compound, symmetry, method, density of states within about 0.2 eV of the Fermi level [states/eV per atom]
Y2Ir2Li intermetallic, "Immm, No. 71", LDA, 0.410
MgTi2Zr intermetallic, "P4mm, No. 99", LDA, 0.863